Calculated properties

La3Ru2Sn3 in C2/m; r2SCAN; incompressibility: 69 GPa